* ZrPo [P63/mmc], (10-10) surface, 16.3 Å film: BLYP (remark: doubtful: it includes the strain energy of another functional's geometry) surface energy 0.24 J/m²
* monoclinic Au<sub>8</sub>CdCu<sub>5</sub>Zn<sub>2</sub> [Cm], widely separated impurity pair: HSE06 hybrid DFT (remark: doubtful: it includes the strain energy of another functional's geometry) interaction energy of the pair (negative for attraction) -0.306 eV
* FeCoNi2 [P-3m1], (11-20) surface, 3.7 Å film: optB88-vdW density of states within about 0.2 eV of the Fermi level 1.490 states/eV per atom, spin polarisation near the Fermi level -77.64 %, largest spin moment on one atom 3.030 μB
* orthorhombic Sr<sub>2</sub>RhNi<sub>3</sub>Sb<sub>4</sub> [C222], palladium atom occupying a nickel lattice site (Pd<sub>Ni</sub>) (4-fold site), 1 out of 9: r2SCAN+SOC density of states within about 0.4 eV of the Fermi level 0.572 states/eV per atom
* monoclinic MnAt<sub>2</sub> [C2/m], neutral manganese antisite on the astatine site (Mn<sub>At</sub>), 36-atom supercell: HSE06 hybrid DFT (remark: doubtful) theoretical widest gap near the Fermi level 0.822 eV
* rhombohedral KRhO<sub>2</sub> [R-3m], cobalt atom occupying a rhodium lattice site (Co<sub>Rh</sub>), 1 out of 7: r2SCAN meta-GGA lattice constant a 3.166 Å, lattice constant c 17.16 Å, mean distance from the doped site to its 6 nearest neighbours 1.987 Å, change in volume per atom -1.716 %
* orthorhombic TiCoAl<sub>4</sub> [Amm2], neutral aluminum antisite on the cobalt site (Al<sub>Co</sub>), 36-atom supercell: r2SCAN meta-GGA density of states within about 0.4 eV of the Fermi level 0.498 states/eV per atom
* trigonal KGeVCl<sub>6</sub> [P312], (11-20)-oriented surface, film thickness 9.8 Å: r2SCAN meta-GGA electron affinity 5.69 eV
* orthorhombic CoSe<sub>2</sub> [Pnnm]: PBEsol+DMFT largest lasting moment of a d shell in the paramagnet 0.470 μB, largest instantaneous moment of a d shell 1.452 μB, mass enhancement of the quasiparticles 1.712
* TiSiNbGe3 [C2], neutral Ge vacancy (next to 6 Ge, 2 Nb, 3 Si and 3 Ti), 36-atom cell: r2SCAN meta-GGA mean outward shift of the defect site's first shell of neighbours -0.060 Å, largest shift of a host atom 0.243 Å
* rhombohedral CuInO<sub>3</sub> [R3m], (11-20)-oriented surface, film thickness 5.1 Å: r2SCAN+D4 electron affinity 5.51 eV
* monoclinic Hf<sub>4</sub>NO [P2<sub>1</sub>/c], (001)-oriented surface, film thickness 14.0 Å: HSE06 hybrid DFT density of states within about 0.2 eV of the Fermi level 0.493 states/eV per atom
* ScPS4 [P-1], sheet, 1 layer: r2SCAN+D3(BJ) mean electron effective mass 1.22 electron masses
* monoclinic CsTlTeSe<sub>2</sub> [C2/m], (001)-oriented surface, film thickness 9.0 Å: r2SCAN meta-GGA mean distance to the nearest neighbour 2.916 Å, distance between the film's outermost nuclei 8.646 Å, shortest distance between two atoms 2.581 Å
* orthorhombic Sc<sub>6</sub>Ru<sub>5</sub>Ge [Immm], (001)-oriented surface, film thickness 6.7 Å: DFT (PBEsol) density of states within about 0.2 eV of the Fermi level 1.171 states/eV per atom
* monoclinic Sc<sub>2</sub>Zr<sub>2</sub>O<sub>7</sub> [C2/m], (010)-oriented surface, film thickness 4.4 Å: optB88-vdW ionization potential 6.07 eV
* K2LiBO3 [C2], neutral H interstitial, 28-atom cell: optB88-vdW net spin moment of the cell 1 μB, largest spin moment on one atom 0.442 μB
* Zr2TiNbN4 [P-6m2], (11-20) surface, 7.6 Å film: r2SCAN meta-GGA surface energy 2.52 J/m²
* In2TeSe [Cm], sheet, 4 layers: r2SCAN+D3(BJ) (remark: doubtful) electron affinity 4.26 eV
* rhombohedral ordered Cd<sub>0.5</sub>Zn<sub>0.5</sub>O [R3m], nitrogen atom occupying an oxygen lattice site (N<sub>O</sub>) (next to 3 Cd and 1 Zn), 1 out of 16: r2SCAN+rVV10 net spin moment of the cell 1.031 μB, largest spin moment on one atom 0.585 μB
* InSb-IV [Cmcm], Bi substituting for In (site 2 of 2), 1 in 12: PET-OMat-S (machine-learned potential) (remark: doubtful: this method may have relaxed the cell to another structure than the given one) substitution energy 0.29 eV
* Sr3CaPt2Cu2Al8 [Cm]: r2SCAN meta-GGA formation energy -0.61 eV per atom
* Mn4N [Pm-3m], Bi substituting for Mn (12-fold site), 12.5% Bi: DFT-LDA density of states within about 0.4 eV of the Fermi level 0.933 states/eV per atom, spin polarisation near the Fermi level 23.66 %, net spin moment of the cell 0.499 μB, largest spin moment on one atom 2.705 μB
* BeAg2SiTeSe3 [P1]: HSE06 hybrid DFT mean distance from Se to its 4 nearest neighbours 2.478 Å